Sr7TaO8 (I4/mmm) (far pair) was studied in DFT (PBEsol), where its minimum distance between the two tantalum atoms equals 5.291 Å.
Pt2CoCr (I4/mmm, No. 139) was studied in PBEsol+DMFT (remark: not the ground state), where its largest paramagnetic-state d-shell local moment at long times equals 2.996 Bohr magnetons and its largest unscreened (instantaneous) d-shell local moment equals 3.401 Bohr magnetons.
The V_{Ge}[0] defect (site 2 of 2) in Ge (P42/mnm, No. 136) (48-atom cell, from the pure elements) was studied in DFT (PBEsol) (remark: doubtful), where its defect formation enthalpy ΔHf equals 2.85 eV.
Within hybrid DFT (HSE06), a (110)-oriented film of AuRhLa3 (about 12 Å thick (on the ordered crystal's own axes)) is found to have an E_vac − EF of 2.82 eV.
The Cu_{Pt} defect in ZnAu2PtSc4 (R-3m, No. 166) (1 in 4) was studied in DFT (r2SCAN), where its density of electronic states g(E) within roughly 0.4 eV on either side of the Fermi level equals 0.655 states/eV per atom.
AlNi5Pt6(100) (C2/m, No. 12) (12.9 Å film) was studied in BEEF-vdW, where its magnetic moment equals 0.35 μ_B/atom.
The Ta_{i}[0] defect in TaScBa2O6 (Amm2, No. 38) (30-atom cell, from the pure elements) was studied in hybrid DFT (HSE06) (remark: doubtful: it includes the strain energy of another functional's geometry), where its defect formation enthalpy ΔHf equals 7.92 eV.
Within DFT (PBEsol), Nb2SC MAX phase(11-20) (6.5 Å film) is found to have a γ_surf of 2.23 J/m².
Within mBEEF, Cu4Ni2Y(101) (I4/mmm, No. 139) (3.8 Å film) is found to have a density of electronic states g(E) within roughly 0.2 eV on either side of the Fermi level of 0.472 states/eV per atom.
Within MACE-MPA-0 (machine-learned potential), the Ge_{Pd} defect in L12 Cu3Pd (1 in 8) is found to have a substitution energy of 0.37 eV.
Within DFT (PBEsol), a (10-10)-oriented film of La2GdO3 (about 9 Å thick (on the ordered crystal's own axes), with Y for the outermost La) is found to have a density of electronic states g(E) within roughly 0.2 eV on either side of the Fermi level of 0.432 states/eV per atom, a DOS spin polarization near EF of -25.71 % and a maximum local spin moment of 6.739 Bohr magnetons.
Within vdW-DF-cx, IrLaCa2(100) (Pnma, No. 62) (7.5 Å film) is found to have an E_vac − EF of 1.47 eV.
The V_{Sr}[0] defect in InSrP (P3m1, No. 156) (27-atom cell) was studied in hybrid DFT (HSE06) (remark: doubtful), where its total spin magnetic moment of the cell equals 0.250 Bohr magnetons and its maximum local spin moment equals 0.020 Bohr magnetons.
Within hybrid DFT (HSE06), the B_{Ge} defect in Ag2GeSeTe2 (Cm, No. 8) (1 in 6) is found to have a theoretical largest gap near EF of 0.596 eV and a theoretical ε(lowest unoccupied) − ε(highest occupied) of 0.000 eV.
Within TASK, WBaN3(010) (C2/m, No. 12) (5.8 Å film) is found to have a VBM depth below vacuum of 2.19 eV.
Ca2TiO4 (Fddd) was studied in DFT (r2SCAN), where its lattice parameter along the a axis equals 6.375 Å, its lattice parameter b equals 10.24 Å and its length of lattice vector c equals 12.30 Å.
Within DFT (r2SCAN), Zn3PtPd3Mn (Pmmm, No. 47) is found to have a density of electronic states g(E) within roughly 0.4 eV on either side of the Fermi level of 0.240 states/eV per atom, a DOS spin polarization near EF of -15.22 %, a polycrystalline shear modulus in the Voigt-Reuss-Hill approximation of 62.62 GPa, a modulus of elasticity (Hill average) of 166.6 GPa, a maximum local spin moment of 4.216 Bohr magnetons and a ΔE_mix vs. Pmmm MnPd4Zn3 and Pmmm MnPt4Zn3 of -13.97 meV/atom.
The V_{La}[0] defect (next to 1 As, 3 S and 2 Sn) in SnLa4AsS2 (P2/m, No. 10) (32-atom cell) was studied in vdW-DF3-opt1, where its density of electronic states g(E) within roughly 0.4 eV on either side of the Fermi level equals 0.399 states/eV per atom.
fluorite PaO2(110) (9.5 Å film) was studied in DFT (r2SCAN), where its E_vac − EF equals 2.13 eV.
Within HSEsol+SOC, the V_{Nb}[0] defect (next to 6 N) in ordered Ta0.5Nb1.5CN (P-6m2, No. 187) (32-atom cell) is found to have a density of electronic states g(E) within roughly 0.4 eV on either side of the Fermi level of 0.299 states/eV per atom.
GaInO3 (Cmc21, No. 36) was studied in MACE-MPA-0+D3(BJ) (machine-learned potential), where its formation energy equals -1.88 eV per atom.
Within optPBE-vdW, CuAu11Sr (P-1, No. 2) (remark: doubtful) is found to have a density of electronic states g(E) within roughly 0.4 eV on either side of the Fermi level of 0.257 states/eV per atom.
A neutral Zn-on-Mg antisite in MgZnGa4O8 (R3m) (56-atom cell) was studied in hybrid DFT (HSE06), where its theoretical largest gap near EF equals 3.707 eV and its theoretical ε(lowest unoccupied) − ε(highest occupied) equals 3.707 eV. In experiments on undoped Zn0.5Mg0.5Ga2O4 (alloy, spinel, Fd-3m), the band gap is 4.75 eV (single crystal).
The (100) surface of Ru2PtAl3 (Cmmm) (8.4 Å film) was studied in hybrid DFT (HSE06), where its density of electronic states g(E) within roughly 0.2 eV on either side of the Fermi level equals 0.332 states/eV per atom.
Within DFT (r2SCAN), In5NiPd4 (P4/mmm, No. 123) is found to have a formation energy of -0.47 eV per atom.
The O_{F} defect in TiNaRb2F6 (Fm-3m, No. 225) (1 in 24) was studied in r²SCAN+D3(BJ), where its DOS spin polarization near EF equals 62.07 %, its total spin magnetic moment of the cell equals 2.999 Bohr magnetons and its maximum local spin moment equals 0.765 Bohr magnetons.
ordered CaIrGa0.5Al0.5(001) (C2/c, No. 15) (4.2 Å film) was studied in DFT (PBEsol), where its γ_surf equals 1.16 J/m².
The (001) surface of BaTiO3 (C2/m) (12.1 Å film) was studied in SevenNet-0 (machine-learned potential), where its γ_surf equals 0.63 J/m².
The Bi_{Sb} defect (site 2 of 3) in SbS (P-3m1, No. 164) (1 in 18) was studied in r²SCAN-L (remark: doubtful: it includes the strain energy of another functional's geometry), where its substitution energy equals -0.72 eV.
A neutral Sb vacancy (site 2 of 3) in La4Ni3Sb8 (Fmm2) (30-atom cell, from the pure elements) was studied in hybrid DFT (HSE06) (remark: doubtful: it includes the strain energy of another functional's geometry), where its defect formation enthalpy ΔHf equals 1.27 eV.
Within DFT (PBEsol), Co5Rh2 (R-3m, No. 166) is found to have a bulk modulus B0 of 241 GPa.
The V_{Co}[0] defect in Pt2CoFe (Cm, No. 8) (36-atom cell, from the pure elements) was studied in MACE-MPA-0 (machine-learned potential), where its defect formation enthalpy ΔHf equals 1.26 eV.